DFT results

PET-MAD-S 1.6 (machine-learned potential) gives In4P3As (space group P3m1) a frequency of the lowest Γ-point optical mode (negative values denote imaginary frequencies) of 41.15 cm^-1.
PET-OMat-S (machine-learned potential) predicts that V3Ge2Sn (space group Imm2, No. 44) (remark: doubtful: it relaxed to a cell whose proportions differ from the given one's by over 8%) has a frequency of the lowest Γ-point optical mode (negative values denote imaginary frequencies) of -43.54 cm^-1.
DFT (r2SCAN) predicts that CuGa3As2Te2 (space group P-4m2, No. 115) ((110) in-plane biaxial strain of -0.5%) has a frequency of the lowest Γ-point optical mode (negative values denote imaginary frequencies) of 50.11 cm^-1.
PET-OMAD-S (machine-learned potential) gives Al3PN2 (space group P3m1) a frequency of the lowest Γ-point optical mode (negative values denote imaginary frequencies) of 133.1 cm^-1.
DFT (r2SCAN) gives Ga3AlN3As (space group P3m1) (+3.6% shear strain between [1-100] and [11-20]) a frequency of the lowest Γ-point optical mode (negative values denote imaginary frequencies) of 62.63 cm^-1.
PET-MAD-S 1.6 (machine-learned potential) gives Cd3ZnTe4 (space group Pmm2, No. 25) a frequency of the lowest Γ-point optical mode (negative values denote imaginary frequencies) of 31.32 cm^-1.
DFT-PBEsol gives Co3Ga2B2 (space group Cmmm, No. 65) (constrained to the Co3Al2B2 lattice) a frequency of the lowest Γ-point optical mode (negative values denote imaginary frequencies) of 80.72 cm^-1.
SevenNet-l3i5 (machine-learned potential) gives Mg2AlNO2 (space group Cmc21, No. 36) a frequency of the lowest Γ-point optical mode (negative values denote imaginary frequencies) of 176.5 cm^-1.
DFT-PBEsol gives Cs2K3NaH4F2 (space group C2, No. 5) a frequency of the lowest Γ-point optical mode (negative values denote imaginary frequencies) of -53.67 cm^-1, a one-third of the trace of the high-frequency dielectric tensor of 2.709 and a zero-frequency electronic refractive index (directional average) of 1.646.
hybrid DFT (HSE06) predicts that SrYCuSe3 (space group Cmcm, No. 63) has a frequency of the lowest Γ-point optical mode (negative values denote imaginary frequencies) of 47.10 cm^-1.
DFT-PBEsol predicts that SrCaRh4Sn4 (space group Cmmm) (+3% uniaxial strain along [001], other dimensions held) has a frequency of the lowest Γ-point optical mode (negative values denote imaginary frequencies) of 51.71 cm^-1.
SevenNet-0 (machine-learned potential) predicts that Fe3As2 (space group P-3m1, No. 164) has a frequency of the lowest Γ-point optical mode (negative values denote imaginary frequencies) of 69.43 cm^-1.